Calculated properties

## (0001) surface of β-Si<sub>3</sub>N<sub>4</sub> terminated by Cl (6.0 nm⁻²) and NH (6.0 nm⁻²), etch step (*N)2(*NH)SiCl + HF(g) → (*N)2(*NH)SiF + HCl(g) (HF replacing Cl), 1.50 nm² cell
r2SCAN+rVV10 results
remark: not checked against measurements
reactant adsorption energy (negative if bound): -0.20 eV
E<sub>rxn</sub> (non-interacting products minus non-interacting reactants): -0.63 eV
energy of the adsorbed products relative to the separated reactants: -0.85 eV
E<sub>des</sub> of the gaseous product: 0.22 eV